r²SCAN predicts that Ir3Ta2Mg2 (R-3m, rhombohedral) has an a of 4.434 angstrom and a unit-cell edge length c of 21.71 angstrom.
r²SCAN predicts that a neutral Pb-on-Cd antisite in SrPbCdO2Cl2 (Cm) (28-atom cell, from the pure elements) has a defect formation energy of 0.89 eV.
Experiment gives Bi2S3 (Pnma) a band gap of 1.3 eV (298 K). r2SCAN+D4 gives Bi2S3 (P-1, triclinic) a computed maximum gap around the Fermi energy of 0.926 eV and a computed energy gap between occupied and unoccupied states of 0.926 eV.
r²SCAN gives Ge substituting for Sb in La3SbO3 (C2/m) (25% Ge) (remark: doubtful) a net spin magnetic moment per cell of 0.333 μB and a max. atomic spin moment m_s of 0.117 μB.
BEEF-vdW gives a Pt substitutional on Li (PtLi) in FeLa2LiO6 (R-3, rhombohedral) (site fraction 1/4) (remark: not the ground state) a substitution energy of 3.16 eV.
r²SCAN gives LaMg3Ca2 (P4/mmm, tetragonal) an a of 3.881 angstrom, a unit-cell edge length c of 12.55 angstrom, a D_calc of 2.566 g/cm3, a mean nearest-neighbor separation of 3.440 angstrom and a minimum interatomic distance of 3.429 angstrom.
MACE-MPA-0 (machine-learned potential) predicts that GaCo3Ti2 (P-3m1, trigonal) has an elastic constant C44 of 57.81 GPa, a Poisson's ratio (Voigt–Reuss–Hill average) of 0.330, a longitudinal sound speed in the polycrystalline material of 5.970 km s⁻¹, a S-wave velocity of the polycrystalline material of 3.005 km s⁻¹ and a Debye characteristic temperature from elastic data of 430.8 K.
GGA-PBEsol gives an Au substitutional on Cu (AuCu) in CuBi2O4 (I4/mmm, tetragonal) (site fraction 1/5) an average DOS within approximately ±0.4 eV of the Fermi level of 0.231 states/eV per atom.
HSE06 predicts that Ni8N(111) (Fm-3m, cubic) (film thickness 16.4 Å) (remark: doubtful: it includes the strain energy of another functional's geometry) has a surface energy of 0.60 J m⁻².
HSE06 gives alpha-HoSF a computed energy band gap of 2.10 eV.
GGA-PBEsol gives a W substitutional on Ti (WTi) in IrTi3Zr2 (R-3m, rhombohedral) (site fraction 1/12) an average DOS within approximately ±0.4 eV of the Fermi level of 1.087 states/eV per atom.
r2SCAN+D3(BJ) gives a two-dimensional crystal of AgP2VS6 (P2/c, monoclinic) (2 ML) (remark: not the ground state) a conduction band minimum below the vacuum level of 5.87 eV.